DFT results

## K2CeAg2S4 (C2/m), -4.5% uniaxial strain along [001]
DFT (PBEsol) results
calculated bandgap: 0.45 eV

## orthorhombic ZrNbCN (Pmma)
hybrid DFT (HSE06) results
calculated bandgap: 0.00 eV

## PbHg4Se2Te3 (I-4m2)
DFT (r2SCAN) results
calculated bandgap: 0.20 eV

## ε-Fe2N-type tungsten hemicarbide, uniaxially strained by +0.8% along [0001]
HSE12s results
calculated bandgap: 0.00 eV
experiment: unstrained W2C (orthorhombic, Pbcn): band gap = 0 eV (metallic, no gap)

## monoclinic C3H6CrN2O6 (P2_1/m), -2.25% biaxial strain in (001), no Poisson relaxation
DFT (r2SCAN) results
calculated bandgap: 1.55 eV

## trigonal GaBN2 (P3m1)
QSGW results
calculated bandgap: 5.56 eV

## Ca2TeSe2 (I4/mmm)
DFT (r2SCAN) results
calculated bandgap: 0.50 eV

## trigonal Sn5Pb4Si3 (P3m1), biaxially strained by +1.5% in the (11-20) plane
hybrid DFT (HSE06) results
calculated bandgap: 0.00 eV